Simulation summary

crystal & space group & system & theory & average surface stress (f$_{xx}$ + f$_{yy}$)/2 (positive in tension) [N/m] \\
\hline
(101) Sr$_{2}$MnGe$_{2}$O$_{7}$ surface & P$\bar{4}$2$_{1}$m & terminated by O (out of GeO$_{2}$) over Sr, O, GeO (out of GeO$_{2}$) and O & r2SCAN+U & 0.3 \\
(110) Hf$_{2}$CuGe$_{4}$ surface & Cmcm & terminated by Hf over Ge, Ge and Cu & r²SCAN & 0.9 \\
(10$\bar{1}$2) BaPt$_{2}$O$_{6}$ surface & P$\bar{3}$1m & terminated by a half-occupied layer of BaO$_{2}$ over O & r²SCAN & 0.0 \\
(11$\bar{2}$3) Ti$_{9}$O$_{2}$N$_{4}$ surface & P$\bar{3}$c1 & terminated by a half-occupied layer of O$_{2}$N$_{4}$ over 9 Ti & r²SCAN & 1.0 \\
(0001) CaMg$_{2}$As$_{2}$ surface & P$\bar{3}$m1 & terminated by Mg over As & r²SCAN & 0.7 \\
(100) NH$_{4}$CoPO$_{4}$·H$_{2}$O surface & Pmn2$_{1}$ & terminated by O over 2 H & r2SCAN+U+rVV10 & -0.1 \\
(110) PtAg$_{3}$ surface & Pm$\bar{3}$m & terminated by a half-occupied layer of PtAg over 2 Ag & r²SCAN & 1.5 \\
lautite (CuAsS) & - & (001) surface, terminated by S over As & r²SCAN & -0.7 \\
(112) MgZnSe$_{2}$ surface & P$\bar{4}$m2 & terminated by MgZnSe$_{2}$ over MgZnSe$_{2}$ & r2SCAN+rVV10 & 0.2 \\
(001) AuSb$_{2}$F$_{12}$ surface & P$\bar{1}$ & terminated by F over F and SbF & r2SCAN+rVV10 & 0.0 \\
epsilon-NiIn & P6/mmm & (10-11) surface, ending in half a plane of Ni over In & r²SCAN & 1.0 \\
(010) Rh$_{5}$Ga$_{2}$As surface & Pbam & terminated by a half-occupied layer of RhAs over Rh & r²SCAN & 2.6 \\
(103) Ca$_{3}$Ag$_{2}$Zn surface & P4/mmm & terminated by Ca$_{3}$Ag$_{2}$Zn over Ca$_{3}$Ag$_{2}$Zn & r²SCAN & 0.2 \\
(100) CdAs$_{2}$ surface & I4$_{1}$22 & terminated by a half-occupied layer of Cd over As & r2SCAN+rVV10 & 0.2 \\
(201) Mo$_{3}$B$_{2}$ surface & P4/mbm & terminated by B over Mo & r²SCAN & 3.5 \\
(010) Fe$_{3}$N$_{2}$ surface & Pbcm & terminated by Fe over Fe$_{2}$N, 2 N and Fe$_{2}$N & r²SCAN & 1.8 \\